Simulation summary

formula; symmetry; system; theory; remark; result
O-vacancy–F complex near the interface of SiO2 on the basal polar faces of 4H-SiC; -; 3.1 Å into the amorphous SiO2 from interface 1, the Si face, (0001), of 4H-SiC against SiO2; HISS; "one site in one model; not checked against measurements"; "passivation energy (negative if exothermic) relative to molecular F2, for E_F at the 4H-SiC mid-gap -5.04 eV; passivation energy ΔE_pass with HF as precursor and 1/2 H2 as by-product (negative = exothermic), E_F at midgap of 4H-SiC -2.00 eV"
MoO2Br adsorbed on Mo/Si-terminated tetragonal MoSi2(110); -; -; RPBE//rev-vdW-DF2; the same calculation in rev-vdW-DF2 missed its lab check on binding energies; "harmonic free energy of adsorption at 10 Pa and 200 °C -1.64 eV; harmonic free energy of adsorption at 10 Pa and 300 °C -1.34 eV; harmonic free energy of adsorption at 10 Pa and 400 °C -1.05 eV"
monoclinic Ga2O3; -; V_Ga–Ca_Ga pair, on the Ga site with 4 O neighbours at a mean 1.84 Å and the Ga site with 4 O neighbours at a mean 1.84 Å, net spin 4 μB at charge +2 and 3 μB at charge +1, in a metastable form at charge +1; DFT-r2SCAN; "it has rearranged away from the named sites; one charge is never the lowest (negative U); the same atoms are lower as another defect; the spin is unsure; one charge would lose its carrier to a band; this method missed its lab check"; "double donor level (2+/+) above E_v -0.06 eV; double donor level (2+/+) below E_c 3.08 eV"
hexagonal La2O3; P-3m1; Ge on La's site next to N on O's site, charge +2, on the O site with 4 La at 2.37 to 2.45 Å, atom: O with 1 N at 1.52 Å and 5 La at 2.65 to 2.90 Å, 1.5 Å from the defect; HSE06 ΔSCF on r²SCAN geometries; such values missed their lab check; "oxygen 1s core-electron binding energy minus its value at the same site in the defect-free lattice 2.53 eV; O 1s binding energy minus its site-averaged value in the defect-free lattice 2.26 eV"